First-principles data

| compound | case | theory | remark | energy of the activated complex relative to the reactant in the gas phase [eV] |
|---|---|---|---|---|
| reaction Ru(hfac)2(CO)2* → Ru(hfac)2(CO)* + CO* on Ru(0001) precovered with 5.0 O per nm² | 1.59 nm² cell, hfac: hexafluoroacetylacetonate | optB88-vdW//rev-vdW-DF2 | the same calculation in rev-vdW-DF2 missed its lab check on clean surfaces' barriers; any barrier to entering the layer is left out | -2.22 |
| the reaction HCOOH* → COOH* + H* on Mo(321) precovered with 2.4 (Cp) per nm² | 1.67 nm² cell | optB88-vdW//rev-vdW-DF2 | the same calculation in rev-vdW-DF2 missed its lab check on clean surfaces' barriers; the layer has a lower arrangement that the search missed; the barrier may be far too high, as the path may not begin at the reactant's lowest pose; any barrier to entering the layer is left out | -0.95 |
| the reaction CH3CH2I* → C2H5* + I* on Rh(111) precovered with 3.0 PF3 per nm² | 1.01 nm² cell | r2SCAN+rVV10//rev-vdW-DF2 | the same calculation in rev-vdW-DF2 missed its lab check on clean surfaces' barriers; any barrier to entering the layer is left out; the slab's lower magnetic state isn't used | -1.10 |